NbVRu₃Si₂ (R3m) was studied in mBEEF (remark: doubtful: it includes the strain energy of another functional's geometry), where its E_f equals -0.63 eV/atom.
CrFe3 (R-3m) was studied in LDA (remark: doubtful: it includes the strain energy of another functional's geometry), where its E_f equals 0.06 eV/atom.
NaAlS₂ (R3̄m) was studied in WC (remark: doubtful: it includes the strain energy of another functional's geometry), where its E_f equals -1.07 eV/atom.
Within r²SCAN, AlGaSnBi2 (P4/nmm) (remark: doubtful: it includes the strain energy of another functional's geometry) is found to have an E_f of 0.25 eV/atom.
Within HSE06+D3(BJ), Na2La2SbCl5 (I4/mmm) (remark: doubtful: it includes the strain energy of another functional's geometry) is found to have an E_f of -1.90 eV/atom.
LaCeCu₂Si₂ (P6̄m2) was studied in PBEsol, where its E_f equals -0.58 eV/atom.
Within r²SCAN, CdZnPbO₄ (P2/m) is found to have an E_f of -1.22 eV/atom.
In₂Ga₂SeTe₃ (Fmm2) was studied in LAK (remark: doubtful: it includes the strain energy of another functional's geometry), where its E_f equals -0.34 eV/atom.
GeMg₃O₄ (R3̄m) was studied in PBEsol, where its E_f equals -2.22 eV/atom.
Within SevenNet-0 (machine-learned potential), Cs₂NaNbOH₅ (I4mm) is found to have an E_f of -0.49 eV/atom.
Cd₄Zn₄Se₇Te (P3m1) was studied in PBEsol, where its E_f equals -0.54 eV/atom.
Within PBEsol, VPt3Zn2 (P4/mmm) is found to have an E_f of -0.57 eV/atom.
Within r²SCAN, ScBi₂Sb (Cmc2₁) is found to have an E_f of -0.33 eV/atom.
Within MACE-MPA-0 (machine-learned potential), TaNi₄ (I4/m) is found to have an E_f of -0.27 eV/atom.
Mg₂CdZnS₄ (P3m1) was studied in SCAN+rVV10, where its E_f equals -1.27 eV/atom.
Ni₃Co₂ (C2/c) was studied in MACE-MPA-0 (machine-learned potential), where its E_f equals 0.00 eV/atom.